When Pca2₁ Hf0.5Zr0.5O2 with 6.25% K on cation sites, compensated by vacancies on 4.69% of O sites (σ = 0, Hf15Zr15K2O61 SQS (one configuration), monodomain, direction 1 = longest axis, direction 3 = +P defined from the fluorite structure) is calculated with r²SCAN+rVV10 (remark: not checked against measurements; a more distorted form of the stress-free polar phase is lower), the elastic constant C11 is 352 GPa, the elastic constant C22 is 324 GPa, the elastic constant C33 is 331 GPa, the elastic constant C23 is 112 GPa, the elastic constant C13 is 110 GPa and the elastic constant C12 is 135 GPa.

We ran RPBE + harmonic transition-state theory on rescaled r²SCAN geometries and vibrations on phosphorus interstitial migration in TiC (space group #225) (host C pushed off its site and replaced by P in the relaxed initial state) (remark: not checked against measurements; the lowest interstitial has a host atom off its site, which may take a high barrier to reach; in the undisturbed crystal it would dissolve less, bind to vacancies more strongly and perhaps move faster; a lower path may have been missed; most of the impurity would be trapped at vacancies, so a measured diffusivity would be lower; reaching this path from the most stable site may cost more) and found that its log10 of the diffusivity in m²/s (100 °C) is -53.3, its log10 of the diffusivity in m²/s (400 °C) is -32.8, its log10 of the diffusivity in m²/s (800 °C) is -23.3, its activation energy of diffusion (Arrhenius slope at 400 °C) is 3.40 eV and its log10 of the diffusion prefactor D0 in m²/s (400 °C) is -7.3.

We ran optB86b-vdW on r²SCAN geometries on Al on Si's site in Ni3Si (space group Pm-3m) (remark: not checked against measurements) and found that its solution energy (against bulk Al and bulk Si) is 0.02 eV.

We ran rev-vdW-DF2 on subsurface interstitial B under the Al-terminated θ-CuAl2(001) surface (1.4 B atoms/nm², most stable site 2.15 to 5 Å deep) (remark: this method missed its lab check on pure metals) and found that its absorption energy (B taken from gaseous BH3 minus 3/2 H2, negative if exothermic) is 0.04 eV and its energy relative to B on the surface is 0.19 eV.